formula	symmetry	system	lab value	theory	calculated band gap [eV]
diamond (C)	-	-	band gap 5.4 eV (diamond, 298 K)	r2SCAN	4.33
Ti2CrN3	I4/mmm	-1.5% (001) biaxial strain	-	HSE06	0.00